Computed values

| Compound | Space group | Functional | Result |
|---|---|---|---|
| CePtAl2 | Cmcm | r2SCAN | ⟨V_Bader⟩(Ce) 22.5 Å3; ⟨V_Bader⟩(Pt) 35.6 Å3; ⟨V_Bader⟩(Al) 12.5 Å3 |
| Hf3Ti2Ir3 | P63/mcm | r2SCAN | largest magnetic moment from the spin density integrated over an atomic sphere 0.25 μB |
| ZnCoCa2C | P4/mmm, #123 | r2SCAN | C-site V_zz -4.37 ×10²¹ V/m²; carbon electric field gradient (EFG) asymmetry parameter 0.01 |
| PuZnCl6 | P-31m, #162 | r2SCAN+rVV10 | Zn–Cl nearest-neighbor distance 2.46 Å; Pu–Cl nearest-neighbor distance 2.61 Å |
| Ir2RhRuLa6 | R3, #146 | r2SCAN | N(E_F) 0.50 per eV per atom |
| FeCa2O4 | I4/mmm, #139 | r2SCAN+U | formation energy -2.53 eV atom⁻¹ |
| Na3Cr(BO3)(PO4) | P21/m | r2SCAN+U | B quadrupolar coupling magnitude 2.52 MHz; maximum boron nuclear quadrupole resonance (NQR) frequency 1.29 MHz; P-site V_zz 0.38 ×10²¹ V/m²; phosphorus electric field gradient (EFG) asymmetry parameter 0.19 |
| In5Sn4Bi | P4/mmm | r2SCAN | orbital-resolved DOS at E_F for In 5s (eV⁻¹ per In atom) 0.14; orbital-resolved DOS at E_F for In 5p (eV⁻¹ per In atom) 0.26; orbital-resolved DOS at E_F for Sn 5s (eV⁻¹ per Sn atom) 0.079; orbital-resolved DOS at E_F for Sn 5p (eV⁻¹ per Sn atom) 0.45; orbital-resolved DOS at E_F for Bi 6s (eV⁻¹ per Bi atom) 0.033; orbital-resolved DOS at E_F for Bi 6p (eV⁻¹ per Bi atom) 0.58 |